Computed values

| formula | symmetry | case | observed | functional | remark | result |
|---|---|---|---|---|---|---|
| zirconium pentatelluride (ZrTe₅) | Cmcm, orthorhombic | - | - | r²SCAN+rVV10 | - | formation energy -0.57 eV atom⁻¹ |
| lanthanum rhodate (LaRhO₃) | Pnma, orthorhombic | Rh vacancy | - | r²SCAN with HSE06 band edges | further charges may be stable | (2−/3−) triple acceptor level above the valence band 0.46 eV; (2−/3−) triple acceptor level below the conduction band 1.67 eV |
| CdZnTe2 | P3m1 | interstitial Cd, in the growth that favours it most | - | r²SCAN+rVV10 with HSE06 band edges | further charges may be stable | defect formation energy of the +2 charge state for EF at the valence band edge -0.01 eV; defect formation energy of the +1 charge state for EF at the valence band edge 0.81 eV; defect formation energy of the 0 charge state for EF at the valence band edge 1.92 eV |
| RuGa₃ (100) | P4₂/mnm, tetragonal | terminated by 2 Ga over RuGa₂, from the bulk band edges | - | DFT-r2SCAN | - | electron affinity 3.90 eV |
| zinc blende Si₀.₅Ge₀.₅ | F4̄3m, cubic | Si-site C complexed with Ge-site P, long-range-ordered alloy | - | DFT-r2SCAN | C_Si–P_Ge(0) can rearrange into a lower defect; C_Si–P_Ge(-1) can rearrange into a lower defect | (0/−) acceptor level above the valence band 0.72 eV |
| calcium thiosilicate (Ca₂SiS₄) | Pnma, orthorhombic | Si interstitial | - | r²SCAN with HSE06 band edges | - | (0/−) acceptor level above the valence band 2.85 eV; (0/−) acceptor level below the conduction band 1.40 eV; (−/2−) double acceptor level above the valence band 3.60 eV; (−/2−) double acceptor level below the conduction band 0.65 eV |
| Cu₂HgGeSeS₃ | Cm, monoclinic | Hg vacancy | - | r²SCAN with HSE06 band edges | - | (0/−) acceptor level above the valence band 0.14 eV; (0/−) acceptor level below the conduction band 0.80 eV; (−/2−) double acceptor level above the valence band 0.17 eV; (−/2−) double acceptor level below the conduction band 0.77 eV |
| zinc metavanadate (ZnV₂O₆) | Pbcn, orthorhombic | vanadium-site Mo | - | r²SCAN with HSE06 band edges | - | free-to-bound emission linewidth at room temperature (hole capture in charge state 0) 0.61 eV |
| NbPd2 | Immm | dilute Se solute | - | DFT-r2SCAN | it replaces Pd; with a chemical potential of -0.63 eV for the replaced atom | solution energy E_sol (elemental solute reference) 0.07 eV |
| Ti₉Se₂ | Pbam, orthorhombic | dilute Cu solute | - | DFT-r2SCAN | it replaces Se | ΔH_sol at saturation 0.51 eV; volume change of the host lattice -1.7 Å³ per solute atom |
| hexagonal rubidium antimonide | - | Sb-site Te | - | DFT-HSE06 | - | (+/0) donor level above the valence band 0.63 eV; (+/0) donor level below the conduction band 0.02 eV |
| LiNb6Cl19 | Pmma | S on Cl's site, site 4j at 0.15 0.5 0.93 | - | r²SCAN+rVV10 with HSE06 band edges | - | number of unpaired electrons in the +1 charge state 0.00; number of unpaired electrons in the 0 charge state 1; number of unpaired electrons in the -1 charge state 0.00 |
| bismuth telluroiodide (BiTeI) | P2₁/m, monoclinic | Te-site N, assuming phase equilibrium with the bulk decomposition products | - | r²SCAN+rVV10 with HSE06 band edges | further charges may be stable | formation energy ΔEf with the Fermi level at the center of the bandgap 2.97 eV |
| MoO3 | P63/m | interstitial Mo, in equilibrium with the phases into which the crystal would decompose | - | r²SCAN with HSE06 band edges | further charges may be stable | formation energy ΔEf with the Fermi level at the center of the bandgap 6.49 eV |
| fcc nickel (110) | - | terminated by Ni over Ni | Ni (Fm-3m): mean surface energy 1.9 J/m² | DFT-r2SCAN | - | specific surface energy 2.55 J/m² |
| ZnBe₂S₃ | Fdd2, orthorhombic | Zn-site Cr | - | r²SCAN with HSE06 band edges | - | (2+/+) double donor level above the valence band 0.28 eV; (2+/+) double donor level below the conduction band 3.82 eV; (+/0) donor level above the valence band 1.28 eV; (+/0) donor level below the conduction band 2.82 eV; (0/−) acceptor level above the valence band 2.75 eV; (0/−) acceptor level below the conduction band 1.35 eV |